SnTe3 in P4/mmm, No. 123
functional: r2SCAN+SOC
density of states within about 0.4 eV of the Fermi energy: 0.454 states/eV per atom

La6SnBi in P4/mmm, No. 123, Sn_Bi⁰, 32-atom cell
functional: DFT-LDA
density of states within about 0.4 eV of the Fermi energy: 1.141 states/eV per atom

Ti9FeAu17 in I4mm
functional: optB88-vdW
density of states within about 0.4 eV of the Fermi energy: 0.615 states/eV per atom

Ta2NbGa2 in P4/mbm, Ti substituting for Ta, 1 in 12
functional: HSE06 hybrid DFT
density of states within about 0.4 eV of the Fermi energy: 0.308 states/eV per atom